## MgFeO(PO4) (Cc)
r2SCAN+U results
average net Bader charge per Mg atom: 1.78 e
average net Bader charge per Fe atom: 1.97 e
average net Bader charge per P atom: 3.88 e
average net Bader charge per O atom: -1.53 e

## Cs6PbBr8 (R-3)
r2SCAN+rVV10 results
average net Bader charge per Cs atom: 0.84 e
average net Bader charge per Pb atom: 1.18 e
average net Bader charge per Br atom: -0.77 e

## V₂W₄Mo (P1)
DFT-r2SCAN results
average net Bader charge per V atom: 0.76 e
average net Bader charge per W atom: -0.35 e
average net Bader charge per Mo atom: -0.11 e

## Cu19Ge16 (P1)
DFT-r2SCAN results
average net Bader charge per Cu atom: -0.03 e
average net Bader charge per Ge atom: 0.04 e

## c-titanium disulphide
DFT-r2SCAN results
average net Bader charge per Ti atom: 1.87 e
average net Bader charge per S atom: -0.93 e

## ZrPd₂Au (I4/mmm)
DFT-r2SCAN results
average net Bader charge per Zr atom: 1.81 e
average net Bader charge per Pd atom: -0.52 e
average net Bader charge per Au atom: -0.77 e

## MgIrF₆ (R3̄)
DFT-r2SCAN results
average net Bader charge per Mg atom: 1.81 e
average net Bader charge per Ir atom: 2.23 e
average net Bader charge per F atom: -0.67 e

## Ba₉Zn₄N (I4/m)
DFT-r2SCAN results
average net Bader charge per Ba atom: 0.91 e
average net Bader charge per Zn atom: -1.58 e
average net Bader charge per N atom: -1.84 e

## CuSn₂ (I4/mcm)
DFT-r2SCAN results
average net Bader charge per Cu atom: -0.18 e
average net Bader charge per Sn atom: 0.09 e

## Cs₄Mn₃Cl₁₀ (I4/mmm)
r2SCAN+U+rVV10 results
average net Bader charge per Cs atom: 0.87 e
average net Bader charge per Mn atom: 1.47 e
average net Bader charge per Cl atom: -0.79 e

## CsSi (cesium monosilicide) (P4̄3n)
DFT-r2SCAN results
average net Bader charge per Cs atom: 0.70 e
average net Bader charge per Si atom: -0.70 e

## CoTi₃Se₆ (R3̄)
DFT-r2SCAN results
average net Bader charge per Co atom: 0.65 e
average net Bader charge per Ti atom: 1.66 e
average net Bader charge per Se atom: -0.94 e